Calculated properties

We ran transition-state theory on optB88-vdW//r2SCAN+rVV10 on the reaction O-[C3H9Si]* + GaCl3 → O-GaCl2* + [C3H9Si]Cl at a full inhibitor layer of (dimethylamino)trimethylsilane (bound by SiMe3(NMe2) + H* → SiC3H9* + C2H7N; 2.7 per nm²), less one molecule per cell, on a-Al2O3 slab with 7.2 surface OH per nm² (1.11 nm² surface unit cell, gas-phase pressure of 10 Pa) (remark: not checked against measurements; one patch of a glass that a learned potential made; the slab has a lower form; with estimated vibrations) and found that its log10 of the site-normalized net reaction rate in s⁻¹ at 150 °C, with competing channels neglected is -10.7, its log10 of the site-normalized net reaction rate in s⁻¹ at 250 °C, with competing channels neglected is -6.2 and its log10 of the site-normalized net reaction rate in s⁻¹ at 350 °C, with competing channels neglected is -3.1.
We ran transition-state theory on rev-vdW-DF2//r2SCAN+rVV10 on the reaction [CHO2]* + Ru(EtCp)2 → EtCp* + [CHO2]Ru(EtCp)* (Ru(EtCp)2 = bis(ethylcyclopentadienyl)ruthenium) at a full inhibitor layer of HCOOH (bound by HCOOH → CHO2* + ½ H2; 5.6 per nm²) on bare TiN(100) surface (1.78 nm² surface unit cell, gas-phase pressure of 10 Pa) (remark: not checked against measurements; from a constrained structure, not a true saddle; the final products' energy is unknown; with estimated vibrations) and found that its log10 of the site-normalized net reaction rate in s⁻¹ at 150 °C, with competing channels neglected is -38.8, its log10 of the site-normalized net reaction rate in s⁻¹ at 250 °C, with competing channels neglected is -31.6 and its log10 of the site-normalized net reaction rate in s⁻¹ at 350 °C, with competing channels neglected is -26.6.